At the r²SCAN+SOC level, intermetallic TiNb2Mo6 (space group P-1) (remark: doubtful: it includes the strain energy of another functional's geometry) shows an E_form of -0.10 eV atom⁻¹.

According to AM05, a (100) film of RuRh4Pt4 (about 8 Å thick (on the ordered crystal's own axes)) has a density of electronic states g(E) within roughly 0.2 eV on either side of the Fermi level of 1.562 states/eV per atom.

According to DFT-LDA, a substitutional Sn impurity at the As site (site 2 of 2) in Cs2As3 (cesium arsenide) (space group Fmmm) (1 of 18 replaced) (remark: doubtful: it includes the strain energy of another functional's geometry) has a substitution energy E_sub of 0.60 eV.

According to r²SCAN, an intermetallic SrPtZn(100) slab (space group P4/nmm) (4.3 Å thick film) has a mean distance to the closest neighbouring atom of 2.690 angstrom, a distance between the top and bottom atomic planes of the slab of 2.604 angstrom and a shortest interatomic contact of 2.510 angstrom.

At the HSE level, ordered Mg0.1Zn0.4Cd0.1Hg0.4Se0.4Te0.6 (space group P1) shows a calculated band gap of 1.07 eV.

At the r²SCAN level, a substitutional Bi impurity at the Ta site (site 1 of 2) in Ta2TiSiC4 (space group P3m1) (1 of 8 replaced) shows a density of electronic states g(E) within roughly 0.4 eV on either side of the Fermi level of 0.327 states/eV per atom.

At the HSE level, an intermetallic Pt2Ni(001) slab (space group I4/mmm) (5.5 Å thick film) (remark: doubtful: the cells may be in different spin or electronic states, so their differences needn't come from the stated change) shows a work function Φ of 5.53 eV.

According to DFT-LDA, intermetallic Ti6SnPb (space group Amm2) has a calculated band gap of 0.00 eV.

According to HSE, UCuPO (space group P4/nmm) has a calculated band gap of 0.00 eV.

At the HISS+SOC level, the (10-10) surface plane of Pb5CdS6 (lead cadmium sulfide) (space group P-3m1) (3.6 Å thick film) shows a calculated minimum vertical band gap of 1.918 eV.

According to r²SCAN, a (001) film of Ba3Au2Ge4 (about 9 Å thick (on the ordered crystal's own axes), with Ca for the outermost Ba) has a density of electronic states g(E) within roughly 0.2 eV on either side of the Fermi level of 0.639 states/eV per atom.

At the HSE level, an intermetallic ScHfAu4(010) slab (space group C2/m) (3.5 Å thick film) shows a density of electronic states g(E) within roughly 0.2 eV on either side of the Fermi level of 0.544 states/eV per atom.